formula, space group, case, theory, remark, result
amorphous SiO2 layer between (110)-oriented molybdenum electrodes with an additional 1.8 oxygen atoms per square nanometre, -, "O atom (bonded to 1 B at 1.39 Å, 1 Si at 1.64 Å and 1 Mo at 2.38 Å; bonded to the added B; 2.3 Å into the amorphous SiO2 from the electrode's outer plane) at interstitial B (1.7 Å into the amorphous SiO2 from the electrode's outer plane) in a stack", r2SCAN ΔSCF, "atoms' shifts narrowly missed their lab check; one small model of the interface; the stack has a lower, rebuilt form; includes a wider rearrangement of the stack; the shift's zero is unsure by a few tenths of an eV", "E_B(O 1s) − ⟨E_B⟩(O 1s in defect-free amorphous SiO2, 3–5.5 Å from the metal) 0.07 eV"
ClF3 adsorbed on amorphous HfO2 with 6.7 F per nm², -, "coverage 0.84 per nm², intact", r2SCAN+rVV10, "partly dissociated, with a bond stretched by over 18%; one small patch, and a learned potential made the glass; the surface is metastable, as it has a lower form; at best metastable, as a reacted form is lower in r2SCAN+rVV10", net QTAIM charge of the adsorbate -0.27 e; vacuum energy level shift on adsorption 0.27 eV
cubic Y2O3, Ia-3, "(O_i–Hf_Y) defect complex, lowest-energy configuration for each charge state", r2SCAN, not checked against measurements, "relaxation volume at charge -1, Fermi level at the top of the valence band -0.1 Å3; ΔV_rel (q = -1, E_F = E_C) -4.5 Å3; lowest (most negative or least positive) strain derivative of the formation energy among defect orientations, (001) biaxial tension, charge state -1, Fermi level at the valence band maximum -3 meV/%; maximum dE_f/dε over defect orientations for biaxial tensile strain in the (001) plane, q = -1, E_F at the VBM 4 meV/%; dE_f/dε for uniaxial stress ∥ [110] (ε > 0 in tension, q = -1, E_F = E_VBM, min. over orientations) -23 meV/%; max. dE_f/dε over orientations (uniaxial stress ∥ [110], tensile ε > 0, q = -1, E_F = E_VBM) 26 meV/%"
"cleavage of B-O in B(OH)F-OSi(OH)3 (cluster model for borosilicate glass) by 2 × HF, in water", -, "3 more waters included explicitly, 1 mol dm⁻³ etchant with its components already associated, proceeds associatively", r2SCAN-D4/SMD//B3LYP-D4, this method missed its lab check, "ΔG_RC relative to isolated reactants (T = 25 °C) 10.0 kJ/mol; ΔG‡(TS1) vs. separated reactants (B–F formation + H transfer, 25 °C) 30.6 kJ/mol; ΔG(INT) vs. separated reactants (adduct, 25 °C) -18.5 kJ/mol; Gibbs free energy change from the separated reactants to the product complex at 25 °C -34.3 kJ/mol"
amorphous phase of In-Ga-Zn-O with 2:1:1 cation stoichiometry, -, "O atom (bonded to 4 In; 3.34 Å from the defect) at an O vacancy (charge 0; the missing O was bonded to 1 In, 2 Ga and 1 Zn; nearest metals Ga at 1.6 Å, Ga at 1.6 Å, In at 2.2 Å, Zn at 2.4 Å and In at 3.7 Å)", r2SCAN, "such values missed their lab check; a learned potential made the glass; the sign means little, as η is near 1", oxygen-17 quadrupolar coupling C_Q 1.93 MHz; electric-field-gradient (EFG) asymmetry η 0.94
rhombohedral LaAlO3, -, Re_Al center, r2SCAN, -, "shortest Re–O separation, defect charge +1 1.99 angstrom; off-centre displacement of the Re atom at charge +1 0.00 angstrom; shortest Re–O separation, defect charge 0 2.03 angstrom; off-centre displacement of the Re atom at charge 0 0.00 angstrom; shortest Re–O separation, defect charge -1 2.05 angstrom; off-centre displacement of the Re atom at charge -1 0.00 angstrom"
amorphous phase of In-Ga-Zn-O with 1:2:1 cation stoichiometry, -, "O atom (bonded to 1 In, 2 Ga and 1 Zn; 3.28 Å from the defect) at an O vacancy (charge 0; the missing O was bonded to 2 In, 1 Ga and 1 Zn; nearest metals Zn at 1.7 Å, In at 2.1 Å, In at 2.1 Å, Ga at 2.5 Å and In at 3.3 Å)", HSE06 on r2SCAN geometries, such values missed their lab check; a learned potential made the glass, oxygen-17 quadrupolar coupling C_Q -2.31 MHz
β-Ga2O3, -, "(V_O–Zn_Ga) defect complex, charge 0, spin 1/2, on the O site with 3 Ga at a mean 1.91 Å and the Ga site with 6 O at a mean 2.00 Å, about C1 symmetry, nucleus: O with 3 Ga at 1.85 to 1.91 Å, 3.47 Å from the atom with the most spin", HSE06, this charge is never the stable one, p-orbital spin population in the atom's PAW sphere 0.008 electrons
adsorbate-free β-Mo2N(001), -, "etch step ClF3(g) → Cl (on 2 Mo) + 3 F (each on 1 Mo) (ClF3 breaking its Cl-F bond), surface area of 1.44 nm² per cell", r2SCAN+rVV10, "not checked against measurements; no saddle was found; r2SCAN+rVV10's magnetism here may be an artefact; the surface is metastable, as it has a lower form", ΔE‡ relative to the initial state 0.00 eV
short-circuited W(110)/HfO2(001)/W(110) capacitor with a polar Pca2_1 film, -, "8 cation planes thick, bcc W strained to fit the film, abrupt single-domain model, polarization counted from cubic fluorite, with 1/2 O removed and 1/2 N added for each outermost cation at its top interface, polarized away from the top interface, at the interface that the polarization points away from", r2SCAN+rVV10, not checked against measurements, "interfacial O–W contact density (O in the film, W in the electrode) 8.9 per nm²; length of the shortest contact between oxygen in the film and tungsten in the electrode 2.05 angstrom; mean contact distance between the film's oxygen and the electrode's tungsten atoms 2.16 angstrom; interfacial N–W contact density (N in the film, W in the electrode) 11.5 per nm²; length of the shortest contact between nitrogen in the film and tungsten in the electrode 2.06 angstrom; mean contact distance between the film's nitrogen and the electrode's tungsten atoms 2.13 angstrom"
AlN(0001) with 0.75 F per top-layer Al atom, -, "N atom (bonded to 2 C and Hf; one of 2 alike) of intact adsorbed Hf(NMe2)4, adsorbed at a surface density of 1.00 × 10¹⁴ per cm²", r2SCAN ΔSCF on r2SCAN+rVV10 geometries, "its lab check passed, but had no case like this; the slab has an unscreened polarization field; partly dissociated, with a bond stretched by over 18%; the slab's own field lowers the top's lines by roughly 0.55 eV against the substrate's; a bond of the surface opens", BE(N 1s) relative to E_vac of the surface prior to adsorption (single-line experimental calibration) 403.45 eV; N 1s binding energy shift relative to the substrate peak 0.12 eV; initial-state part of BE(N 1s) − BE(substrate N 1s) -0.33 eV
the gas-phase dissociative electron attachment e⁻ + SbH2(NHtBu) → SbH(NHtBu)⁻ + H, -, -, CCSD(T)//ωB97X-D3(BJ), not checked against measurements, 0 K thermochemical threshold energy 1.50 eV
amorphous In-Zn-O with In:Zn = 1:5, -, "O atom (bonded to 4 Zn; 2.57 Å from the defect) at an O vacancy (charge 0; the missing O was bonded to 2 In and 2 Zn; nearest metals In at 1.7 Å, Zn at 1.9 Å, Zn at 2.1 Å, In at 2.9 Å and Zn at 3.2 Å)", r2SCAN, such values missed their lab check; a learned potential made the glass; it may ionize in a larger cell, oxygen-17 quadrupolar coupling C_Q 1.96 MHz; electric-field-gradient (EFG) asymmetry η 0.83
wurtzite Al0.67Sc0.33N alloyed with Y at 16.7% of the cation sites, -, "(0001) film, -1% biaxial strain, Al24Sc16Y8N48 SQS cell, homogeneous polarization switching via the h-BN-like structure", PBEsol, the same calculation in r2SCAN+rVV10 missed its lab check; real films switch at far lower fields, "intrinsic coercive field from max. dE/dP along the path, forward switching 17.6 MV/cm; ideal coercive field from the steepest point of the switching energy profile, backward 17.9 MV/cm"
Ru(0001) (clean surface), -, "C atom (bonded to 3 H and C; C-C 1.50 Å; one of 2 alike) of intact adsorbed (3-aminopropyl)triethoxysilane, adsorbed at a surface density of 0.63 × 10¹⁴ per cm²", r2SCAN+rVV10, -, minimum bond distance r_min(C–H) 1.09 angstrom; maximum C–H bond length 1.10 angstrom; vertical distance above the highest heavy atom of the adsorbate-free surface 3.5 angstrom
the reaction Rh(acac)(cod)* → Rh(cod)* + acac* on Rh(211) precovered with 7.3 CO per nm², -, "1.78 nm² cell, acac: acetylacetonate, cod: 1,5-cyclooctadiene", RPBE//rev-vdW-DF2, "no saddle, and the path may rise further; the reactant is unbound in this method, so this means little", E_max(proposed path) − E(adsorbed reactant) 0.55 eV
BN, F-43m, "Mg on B's site next to Mg on B's site, in its lowest form at each charge", HSE06, not checked against measurements, "relaxation volume at charge -1, Fermi level at the top of the valence band 20.1 Å3; ΔV_rel (q = -1, E_F = E_C) 19.6 Å3; lowest (most negative or least positive) strain derivative of the formation energy among defect orientations, (001) biaxial tension, charge state -1, Fermi level at the valence band maximum -836 meV/%; maximum dE_f/dε over defect orientations for biaxial tensile strain in the (001) plane, q = -1, E_F at the VBM -702 meV/%; dE_f/dε for uniaxial stress ∥ [110] (ε > 0 in tension, q = -1, E_F = E_VBM, min. over orientations) -461 meV/%; max. dE_f/dε over orientations (uniaxial stress ∥ [110], tensile ε > 0, q = -1, E_F = E_VBM) -247 meV/%"
normal Si-O bond near the interface of (001) monoclinic HfO2 on amorphous SiO2, -, "0.6 Å into the amorphous SiO2 from interface 1, total charge 0, reaction: Si-O + NH3 → Si-NH2 + H-O", r2SCAN + transition-state theory with a kT/h prefactor, "one path at one site in one model; the bonds that change differ from those named; more than one step, with one saddle converged; not checked against measurements", log₁₀ of the forward reaction rate (s⁻¹) including zero-point energy at 125 °C -6.0; log₁₀ of the forward reaction rate (s⁻¹) including zero-point energy at 400 °C 1.9; log10(k_rev/s⁻¹) with zero-point energy correction at 125 °C -2.3; log10(k_rev/s⁻¹) with zero-point energy correction at 400 °C 4.1
diamond cubic Si, Fd-3m, "(Ni_i–N_Si) defect complex, spin-polarized, total moment 1 μB at charge state 0 and 0 μB at charge state -1", DD-r2SCAN, such values missed their lab check, "reorganization energy in charge state 0, from the optimized geometry of charge state -1 0.12 eV; Huang-Rhys parameter for charge state 0, from the relaxed geometry of charge state -1 6.2; 1D effective phonon energy ħΩ, charge 0, 0/-1 CCD 20 meV; reorganization energy in charge state -1, from the optimized geometry of charge state 0 0.13 eV; Huang-Rhys parameter for charge state -1, from the relaxed geometry of charge state 0 6.6; 1D effective phonon energy ħΩ, charge -1, 0/-1 CCD 20 meV"
"ABC-type thermal ALD of Co on Co(0001) (A = Co(acac)2, B = O2, C = NH3)", -, "doses: 10 Pa for 2 s then 100 Pa for 10 s then 100 Pa for 10 s, with 5 s purges, acac: acetylacetonate", a mean-field microkinetic model on r2SCAN+rVV10//rev-vdW-DF2 (worse than guessing on published processes), "this model missed its lab check; the model has no sink for the precursor's carbon, so any that stays limits growth; the precursor may be bound too weakly, as this method favours another spin; saturation is unsure, as dense layers rebuild the surface; self-limited growth, with solid Co3O4 favoured", net areal density of Co atoms added per cycle at 200 °C 1.9 atoms/nm²
α-cristobalite SiO2(101) with a single-silanol density of 4.9 nm⁻², -, "band of the Si-O stretch of O bonded to Si and Zr (one mode per cell) at the reacting site after the step Zr-O-H* + Hf(NMe2)4 → Zr-O-Hf(NMe2)3* + HNMe2 (earlier: ZrCl4 binds at O-H and loses Cl as HCl, then H2O replaces the grafted group's Cl with OH, releasing HCl (three times)), in-plane cell area of 1.6 nm²", r2SCAN+rVV10, such values missed their lab check in r2SCAN+rVV10; the product may have lower forms, "harmonic vibrational frequency 1034 cm^-1; harmonic freq. (deuterated, H → D) 1027 cm^-1"
F on O's site in amorphous InGaZnO4, -, "at an O site originally bonded to Ga at 1.90 Å, Zn at 2.13 Å, In at 2.18 Å, In at 2.25 Å, Fermi level at the conduction band minimum, against ½F2 and ½O2", HISS, a learned potential made the glass; not checked against measurements; one site in one model, charged-state formation energy (q = +1) -0.40 eV
pre-reaction complex of the gas-phase ligand exchange IrCl(CO)3 + Al(C2H5)3 → Ir(C2H5)(CO)3 + Al(C2H5)2Cl, -, spin multiplicity 1, ωB97X-D3(BJ), -, length of the Ir–Cl bond that is cleaved in the reaction 2.36 angstrom; MBO(Ir–Cl) for the bond broken during the reaction 0.57; length of the Al–C bond that is cleaved in the reaction 1.98 angstrom; MBO(Al–C) for the bond broken during the reaction 1.02; Ir-C internuclear distance for the bond formed in going from reactants to products 3.64 angstrom; MBO of the Ir–C bond that forms in the reaction 0.00
CH3CNCH3 adsorbed on Al/Cu-terminated θ-CuAl2(101), -, -, rev-vdW-DF2, -, "net atoms-in-molecules (AIM) charge of the adsorbate -1.03 e; adsorbate-induced work function change, one adsorbate per 1.41 nm² -0.63 eV; highest-frequency harmonic mode of the adsorbate 3019 cm^-1"